compound & space group & case & theory & result & expt. \\
\hline
CsPbI3 & Cmcm & ε_biax = +0.8% in the (001) plane & DFT (r2SCAN) & onset of strong absorption (10 per μm) 3.008 eV; reflectance at 589 nm 16.87 %; refractive index at 589 nm 2.394; extinction coefficient at 589 nm 0.000; refractive index at 193 nm 1.810; extinction coefficient at 193 nm 0.614 & unstrained CsPbI3 (phase not stated): refractive index = 2.46 (at 435 nm) \\
SO3 & P21/c & +2% biaxial strain in the (001) plane & HSE06+D3(BJ) & onset of strong absorption (10 per μm) 8.344 eV; reflectance at 589 nm 5.622 %; refractive index at 589 nm 1.622; extinction coefficient at 589 nm 0.000; refractive index at 193 nm 1.791; extinction coefficient at 193 nm 0.000 & - \\
Mg2Zn2SSe3 & P-421m & - & DFT (r2SCAN) & onset of strong absorption (10 per μm) 3.818 eV; reflectance at 589 nm 17.42 %; refractive index at 589 nm 2.433; extinction coefficient at 589 nm 0.000; refractive index at 193 nm 2.279; extinction coefficient at 193 nm 1.873 & - \\
AuRhO2 & R-3m & - & hybrid DFT (HSE06) & onset of strong absorption (10 per μm) 2.597 eV; reflectance at 589 nm 26.90 %; refractive index at 589 nm 3.155; extinction coefficient at 589 nm 0.000; extinction coefficient at 193 nm 1.760 & - \\
HgZn5S5Se & P3m1 & - & revTPSS & onset of strong absorption (10 per μm) 3.089 eV; reflectance at 589 nm 22.36 %; refractive index at 589 nm 2.781; extinction coefficient at 589 nm 0.175; refractive index at 193 nm 2.389; extinction coefficient at 193 nm 1.800 & - \\
Cd2Pb3S3Se2 & R-3m & at the lattice parameters of Mg2Pb3S3Se2 & hybrid DFT (HSE06) & onset of strong absorption (10 per μm) 2.173 eV; reflectance at 589 nm 41.05 %; refractive index at 589 nm 4.543; extinction coefficient at 589 nm 0.315; refractive index at 193 nm 1.127; extinction coefficient at 193 nm 1.840 & - \\
Lu2S3 & Fddd & - & DFT-PBEsol & onset of strong absorption (10 per μm) 2.427 eV; reflectance at 589 nm 28.20 %; refractive index at 589 nm 3.264; extinction coefficient at 589 nm 0.051; refractive index at 193 nm 2.343 & - \\
Mg4ZnHgAs4 & P3m1 & [0001] axis strained uniaxially by -4.5% & TASK & onset of strong absorption (10 per μm) 2.242 eV; reflectance at 589 nm 33.27 %; refractive index at 589 nm 3.704; extinction coefficient at 589 nm 0.273; refractive index at 193 nm 1.692; extinction coefficient at 193 nm 2.683 & - \\
TlAgMnSnCl6 & R3 & - & DFT-PBEsol & onset of strong absorption (10 per μm) 2.733 eV; reflectance at 589 nm 19.02 %; refractive index at 589 nm 2.547; extinction coefficient at 589 nm 0.000; refractive index at 193 nm 1.883; extinction coefficient at 193 nm 1.233 & - \\
Rb3ReO4 & Imm2 & +2.4% uniaxial strain along [001] & DFT-PBEsol & onset of strong absorption (10 per μm) 2.732 eV; reflectance at 589 nm 12.05 %; refractive index at 589 nm 2.024; extinction coefficient at 589 nm 0.246; refractive index at 193 nm 1.445 & - \\
Zr2HfS2Se4 & P3m1 & ε_biax = +0.75% in the (0001) plane & rev-vdW-DF2 & onset of strong absorption (10 per μm) 1.312 eV; reflectance at 589 nm 44.06 %; refractive index at 589 nm 3.329; extinction coefficient at 589 nm 2.250; refractive index at 193 nm 1.685; extinction coefficient at 193 nm 1.807 & - \\
cubic perovskite RbCdF3 & - & - & PBEsol+D3(BJ) & onset of strong absorption (10 per μm) 5.371 eV; reflectance at 589 nm 5.226 %; refractive index at 589 nm 1.593; extinction coefficient at 589 nm 0.000; refractive index at 193 nm 1.808; extinction coefficient at 193 nm 0.463 & - \\
Li7TaO6 & R3 & +2.25% shear, axes [0001] and [11-20] & DFT-PBEsol & onset of strong absorption (10 per μm) 4.726 eV; reflectance at 589 nm 11.27 %; refractive index at 589 nm 2.011; extinction coefficient at 589 nm 0.000; refractive index at 193 nm 1.615; extinction coefficient at 193 nm 0.887 & - \\
Yb4Sb2O & I4/mmm & - & PBE0 & onset of strong absorption (10 per μm) 2.605 eV; reflectance at 589 nm 25.57 %; refractive index at 589 nm 3.046; extinction coefficient at 589 nm 0.007; refractive index at 193 nm 1.821; extinction coefficient at 193 nm 1.989 & - \\
beta-SnS & Cmcm & - & SCAN & onset of strong absorption (10 per μm) 1.429 eV; reflectance at 589 nm 50.22 %; refractive index at 589 nm 5.212; extinction coefficient at 589 nm 1.815; refractive index at 193 nm 1.256; extinction coefficient at 193 nm 2.132 & SnS (orthorhombic): refractive index = 3.6 (single crystal, infrared, extrapolated to zero wavelength, excluding lattice and free-carrier parts, infrared reflection) \\
Na3Ag3Sb2 & R-3m & - & GW (G0W0 from r2SCAN) & onset of strong absorption (10 per μm) 1.274 eV; reflectance at 589 nm 49.70 %; refractive index at 589 nm 4.420; extinction coefficient at 589 nm 2.403; refractive index at 193 nm 0.912; extinction coefficient at 193 nm 1.616 & - \\
HfOI2 & R3m & - & rev-vdW-DF2 & onset of strong absorption (10 per μm) 2.570 eV; reflectance at 589 nm 28.28 %; refractive index at 589 nm 3.266; extinction coefficient at 589 nm 0.133; refractive index at 193 nm 1.840; extinction coefficient at 193 nm 1.641 & - \\
MgSc2HfN4 & P2/m & - & DFT (r2SCAN) & onset of strong absorption (10 per μm) 1.789 eV; reflectance at 589 nm 30.05 %; refractive index at 589 nm 3.253; refractive index at 193 nm 2.781; extinction coefficient at 193 nm 1.500 & - \\
Mg2TeO5 & Cmcm & - & RS-DDH & onset of strong absorption (10 per μm) 6.538 eV; reflectance at 589 nm 6.326 %; refractive index at 589 nm 1.672; extinction coefficient at 589 nm 0.000; refractive index at 193 nm 2.043; extinction coefficient at 193 nm 0.096 & - \\
LaSeO & Cmce & - & DFT (r2SCAN) & onset of strong absorption (10 per μm) 2.430 eV; reflectance at 589 nm 24.79 %; refractive index at 589 nm 2.967; extinction coefficient at 589 nm 0.210; refractive index at 193 nm 2.442; extinction coefficient at 193 nm 1.250 & - \\
TiSeS4 & P2/m & - & rev-vdW-DF2 & onset of strong absorption (10 per μm) 0.953 eV; reflectance at 589 nm 41.17 %; refractive index at 589 nm 3.544; extinction coefficient at 589 nm 1.857; refractive index at 193 nm 0.644; extinction coefficient at 193 nm 1.690 & - \\
PdGeS & Pca21 & ε_biax = -0.75% in the (010) plane & hybrid DFT (HSE06) & onset of strong absorption (10 per μm) 1.412 eV; reflectance at 589 nm 46.43 %; refractive index at 589 nm 4.868; extinction coefficient at 589 nm 1.383; refractive index at 193 nm 1.714; extinction coefficient at 193 nm 1.869 & - \\
ZrPtS3Se & Pm & - & rev-vdW-DF2 & onset of strong absorption (10 per μm) 1.329 eV; reflectance at 589 nm 42.73 %; refractive index at 589 nm 3.671; extinction coefficient at 589 nm 1.955; refractive index at 193 nm 1.636; extinction coefficient at 193 nm 1.728 & - \\
Mg2SiO4 & P-3m1 & -0.75% uniaxial strain along [1-100] & hybrid DFT (HSE06) & onset of strong absorption (10 per μm) 7.732 eV; reflectance at 589 nm 5.405 %; refractive index at 589 nm 1.606; extinction coefficient at 589 nm 0.000; refractive index at 193 nm 1.763; extinction coefficient at 193 nm 0.000 & unstrained Mg2SiO4 (olivine): refractive index = 1.651 (at 589 nm, mean index) \\
ZnLa2PbO6 & R-3 & - & hybrid DFT (HSE06) & onset of strong absorption (10 per μm) 4.343 eV; reflectance at 589 nm 13.01 %; refractive index at 589 nm 2.128; extinction coefficient at 589 nm 0.000; refractive index at 193 nm 2.279; extinction coefficient at 193 nm 0.391 & - \\
TlSrF3 & Pm-3m & at the lattice parameters of TlYbF3 & hybrid DFT (HSE06) & onset of strong absorption (10 per μm) 5.821 eV; reflectance at 589 nm 6.436 %; refractive index at 589 nm 1.680; extinction coefficient at 589 nm 0.000; refractive index at 193 nm 2.185; extinction coefficient at 193 nm 0.334 & - \\
Ca3MgZn2N2As2 & Pm & - & DFT-PBEsol & onset of strong absorption (10 per μm) 2.019 eV; reflectance at 589 nm 38.27 %; refractive index at 589 nm 4.150; extinction coefficient at 589 nm 0.606; refractive index at 193 nm 1.473; extinction coefficient at 193 nm 1.905 & - \\
MgCd2SnO4 & Imm2 & - & r2SCAN+rVV10 & onset of strong absorption (10 per μm) 1.676 eV; reflectance at 589 nm 26.66 %; refractive index at 589 nm 2.179; extinction coefficient at 589 nm 1.334; refractive index at 193 nm 1.589; extinction coefficient at 193 nm 1.078 & - \\
Be4MgTe5 & I-4m2 & - & hybrid DFT (HSE06) & onset of strong absorption (10 per μm) 4.222 eV; reflectance at 589 nm 20.61 %; refractive index at 589 nm 2.663; extinction coefficient at 589 nm 0.000; refractive index at 193 nm 2.185; extinction coefficient at 193 nm 3.147 & - \\
SrAg2GeO4 & I222 & - & DFT (r2SCAN) & onset of strong absorption (10 per μm) 3.284 eV; reflectance at 589 nm 15.05 %; refractive index at 589 nm 2.257; extinction coefficient at 589 nm 0.139; refractive index at 193 nm 1.730; extinction coefficient at 193 nm 0.824 & - \\
SiCl4 & I-43m & at 1 GPa & rev-vdW-DF2 & onset of strong absorption (10 per μm) 5.966 eV; reflectance at 589 nm 7.914 %; refractive index at 589 nm 1.783; extinction coefficient at 589 nm 0.000; refractive index at 193 nm 2.329; extinction coefficient at 193 nm 0.241 & - \\
HfTeF2 & Pmmn & - & SCAN+rVV10 & onset of strong absorption (10 per μm) 2.249 eV; reflectance at 589 nm 34.49 %; refractive index at 589 nm 3.827; extinction coefficient at 589 nm 0.261; refractive index at 193 nm 1.701; extinction coefficient at 193 nm 1.487 & - \\